Calculations on the (11-20) surface of layered LiRhO2 (R-3m) (4.6 Å film) with r2SCAN yield an average nearest-neighbor distance of 1.978 angstrom, a height difference between the highest and lowest nuclei in the film of 2.871 angstrom and a shortest interatomic distance of 1.964 angstrom.
Calculations on Ag6 Au2 Mn1 (001) (#12) (slab thickness = 18.1 Å) with PBEsol yield an average nearest-neighbor distance of 2.798 angstrom, a height difference between the highest and lowest nuclei in the film of 16.09 angstrom and a shortest interatomic distance of 2.736 angstrom.
Calculations on a (311) slab of lithium oxide (ca. 14 Å thick, outermost lithium exchanged for silver) with PBEsol yield an average nearest-neighbor distance of 1.933 angstrom, a distance between the outermost atomic planes of 14.03 angstrom and a first-neighbor distance from a substitutional site to the film's host atoms of 2.034 angstrom.
With r2SCAN, we obtain for Al1 Au1 Nb1 (112̄0) (#187) (slab thickness = 13.1 Å) an average nearest-neighbor distance of 2.640 angstrom, a height difference between the highest and lowest nuclei in the film of 11.18 angstrom and a shortest interatomic distance of 2.481 angstrom.
Calculations on a sheet of CoI3 (R-3) (2 layers) with r²SCAN+rVV10 yield an average nearest-neighbor distance of 2.591 angstrom, a distance between the outermost atomic planes of 9.458 angstrom and an average layer spacing d_avg of 6.518 angstrom.
Calculations on Ge4 Ni1 Pt2 (112̄0) (#166) (slab thickness = 5.9 Å) with r2SCAN yield an average nearest-neighbor distance of 2.407 angstrom, a height difference between the highest and lowest nuclei in the film of 4.383 angstrom and a shortest interatomic distance of 2.325 angstrom.
With PBEsol, we obtain for aluminum antimonide (100) (#136) (slab thickness = 7.5 Å) an average nearest-neighbor distance of 2.712 angstrom, a height difference between the highest and lowest nuclei in the film of 3.864 angstrom and a shortest interatomic distance of 2.712 angstrom.
Calculations on scandium(III) sulfide (101̄0) (#167) (slab thickness = 5.5 Å) with HSE06 yield an average nearest-neighbor distance of 2.387 angstrom, a height difference between the highest and lowest nuclei in the film of 6.080 angstrom and a shortest interatomic distance of 2.335 angstrom.
With r2SCAN, we obtain for Pb3 Se2 Te1 (112̄0) (#164) (slab thickness = 6.6 Å) an average nearest-neighbor distance of 2.968 angstrom, a height difference between the highest and lowest nuclei in the film of 4.661 angstrom and a shortest interatomic distance of 2.861 angstrom.
With PBEsol, we obtain for a (101) slab of Cr8 Mo1 (~8 Å thick ({310} of the parent cubic lattice), outermost Cr replaced by W) an average nearest-neighbor distance of 2.411 angstrom, a distance between the outermost atomic planes of 7.252 angstrom and a first-neighbor distance from a substitutional site to the film's host atoms of 2.391 angstrom.
Calculations on a 2D sheet of Sb6 Se4 Te5 (#12) (1-layer slab) with r²SCAN+D3(BJ) yield an average nearest-neighbor distance of 2.881 angstrom, a distance between the outermost atomic planes of 7.489 angstrom, an a of 4.156 angstrom and a lattice parameter b of 21.51 angstrom.
Calculations on Sb6 Ti6 Zr1 (101̄1) (#191) (slab thickness = 8.6 Å) with r2SCAN yield an average nearest-neighbor distance of 2.771 angstrom, a height difference between the highest and lowest nuclei in the film of 7.273 angstrom and a shortest interatomic distance of 2.672 angstrom.
Calculations on Ba1 Ge3 Sr1 (001) (#63) (slab thickness = 8.4 Å) with r2SCAN yield an average nearest-neighbor distance of 2.860 angstrom, a height difference between the highest and lowest nuclei in the film of 6.839 angstrom and a shortest interatomic distance of 2.441 angstrom.
Calculations on a (100) film of TaRu2Ge (about 8 Å thick (on the ordered crystal's own axes), with Os for the outermost Ru) with PBEsol yield an average nearest-neighbor distance of 2.607 angstrom, a distance between the outermost atomic planes of 6.853 angstrom and a first-neighbor distance from a substitutional site to the film's host atoms of 2.566 angstrom.
With HSE06, we obtain for Al1 As3 Ga1 In1 (112̄0) (#156) (slab thickness = 8.2 Å) an average nearest-neighbor distance of 2.467 angstrom, a height difference between the highest and lowest nuclei in the film of 7.053 angstrom and a shortest interatomic distance of 2.423 angstrom.
With r2SCAN, we obtain for Ir1 Sb2 (001) (#14) (slab thickness = 6.1 Å) an average nearest-neighbor distance of 2.586 angstrom, a height difference between the highest and lowest nuclei in the film of 4.261 angstrom and a shortest interatomic distance of 2.556 angstrom.
Calculations on Hf1 Zr2 (101̄0) (#191) (slab thickness = 8.6 Å) with r2SCAN yield an average nearest-neighbor distance of 2.923 angstrom, a height difference between the highest and lowest nuclei in the film of 7.118 angstrom and a shortest interatomic distance of 2.820 angstrom.
With r2SCAN, we obtain for the (001) surface of Sc2W2C3 (C2/m) (15.5 Å film) an average nearest-neighbor distance of 2.097 angstrom, a height difference between the highest and lowest nuclei in the film of 13.63 angstrom and a shortest interatomic distance of 1.916 angstrom.
Calculations on C1 Hf2 N2 Nb2 (100) (#44) (slab thickness = 4.4 Å) with r2SCAN yield an average nearest-neighbor distance of 2.171 angstrom, a height difference between the highest and lowest nuclei in the film of 2.803 angstrom and a shortest interatomic distance of 2.115 angstrom.
Calculations on the (10-10) surface of Hg2NbF6 (P-31m) (17.3 Å film) with r2SCAN yield an average nearest-neighbor distance of 2.098 angstrom, a height difference between the highest and lowest nuclei in the film of 15.97 angstrom and a shortest interatomic distance of 1.902 angstrom.
Calculations on the (100) surface of Ta2CoSi2 (C2/m) (12.6 Å film) with r2SCAN yield an average nearest-neighbor distance of 2.393 angstrom, a height difference between the highest and lowest nuclei in the film of 12.05 angstrom and a shortest interatomic distance of 2.164 angstrom.
With r2SCAN, we obtain for In4 La5 Sr1 (110) (#123) (slab thickness = 11.0 Å) an average nearest-neighbor distance of 3.384 angstrom, a height difference between the highest and lowest nuclei in the film of 9.055 angstrom and a shortest interatomic distance of 3.160 angstrom.
Calculations on a (001) slab of Ce1 Cl1 Te1 (ca. 8 Å thick, outermost tellurium exchanged for oxygen) with PBEsol yield an average nearest-neighbor distance of 2.960 angstrom, a distance between the outermost atomic planes of 4.563 angstrom and a first-neighbor distance from a substitutional site to the film's host atoms of 3.148 angstrom.
Calculations on the (010) surface of Ta4TiC5 (Immm) (4.4 Å film) with r2SCAN yield an average nearest-neighbor distance of 2.134 angstrom, a height difference between the highest and lowest nuclei in the film of 2.306 angstrom and a shortest interatomic distance of 2.109 angstrom.